Calculations on BAs (F-43m) (in biaxial tension in (100), equal strains in the plane, free along its normal) with RPBE (remark: not checked against measurements) yield a theoretical biaxial strength at the first true-stress peak of 26.6 GPa and a biaxial engineering strain at peak stress of 24 %.